Formula, Space group, System, Theory, Remark, Result
Mg11YCu, C2/m, -, r2SCAN+SOC, doubtful, density of states N(E) averaged over approximately EF ± 0.4 eV 0.458 states/eV per atom
BaCaRh2Ge2, P4mm, "Si-for-Ge substitution (Si_Ge) (site 2 of 2), 1-in-8 replacement", r2SCAN, -, a 4.153 Å; c-axis length 8.530 Å; average bond length at the dopant site (4 nearest neighbors) 2.360 Å; change in cell volume per atom -0.265 %
Ti2AgAl3, Cmmm, "(010)-oriented surface, 6.2 Å slab", r2SCAN, -, mean nearest-neighbour distance 2.784 Å; distance between the top and bottom atomic planes of the slab 4.160 Å; minimum distance between any two atoms 2.784 Å
Rb2AgAsS4, P-1, "neutral Ag vacancy (V_Ag), 32-atom supercell, elemental reference states", r2SCAN, -, defect formation enthalpy ΔHf 1.31 eV
TaCo7, Fm-3m, "Mo-for-Ta substitution (Mo_Ta), 1-in-4 replacement", r2SCAN+rVV10, doubtful, ΔE_sub 1.11 eV
Lu2TlF7, Cmmm, "(100)-oriented surface, 13.7 Å slab", HSE06, -, CBM depth below vacuum 2.09 eV
NbW3Mo2, Imma, "(110)-oriented surface, 6.1 Å slab", rev-vdW-DF2, -, work function 3.99 eV
La2Pt3GaSi4, C222, "Sr-for-La substitution (Sr_La), 1-in-6 replacement", r2SCAN, -, a 6.057 Å; lattice constant b 6.068 Å; c-axis length 10.02 Å; average bond length at the dopant site (16 nearest neighbors) 3.288 Å; change in cell volume per atom 0.118 %
Pd3Pb2Te2, Pmmn, -, PBEsol, -, density of states N(E) averaged over approximately EF ± 0.4 eV 0.338 states/eV per atom
layered perovskite Sr2RuO4, I4/mmm, "(001)-oriented surface, 19.0 Å slab", HSE06, doubtful: it includes the strain energy of another functional's geometry, surface energy per unit area 0.74 J m⁻²
CaMgTi2O6, R3, "Cu-for-Mg substitution (Cu_Mg), 1-in-4 replacement", PBEsol+DMFT, -, largest screened d-shell local moment in the paramagnetic phase 0.913 μ_B; maximum short-time (τ = 0) d-shell moment 0.969 μ_B
W4Mo3, R3m, -, r2SCAN, -, density of states N(E) averaged over approximately EF ± 0.2 eV 0.466 states/eV per atom
Sr2Sb2Te, I4/mmm, "(101)-oriented surface, 4.2 Å slab", HSE06, -, computed band gap 0.94 eV
Sc3BiTe2, I4/mmm, -, r2SCAN, -, cell volume per atom 26.0 Å3/atom
CoPdAu2Sn4, C2/m, "(010)-oriented surface, 10.3 Å slab", r2SCAN, -, mean nearest-neighbour distance 2.617 Å; distance between the top and bottom atomic planes of the slab 8.372 Å; minimum distance between any two atoms 2.509 Å
Pt2B, -, "slab model of the (10-11) surface, ~10 Å thick, outermost Pt replaced by Au", PBEsol, -, density of states N(E) averaged over approximately EF ± 0.2 eV 0.298 states/eV per atom